Within r²SCAN on r²SCAN+rVV10 geometries, a surface Ti atom (bonded to 5 O, and to F of the adsorbate; 0.4 Å below the adsorbate-free surface's top heavy atom; one of 2 alike) beside reacted XeF2 (split into Xe (with no bond to the surface) and 2 × F (on Ti)) on clean anatase TiO2(101) surface (adsorbed at a surface density of 0.86 × 10¹⁴ per cm²) (remark: other products may be lower) is found to have a Bader charge on Ti in the ground state of 2.35 e and a spread of the Ti 2p3/2 initial-state shifts across like atoms (highest minus lowest) of 0.22 eV.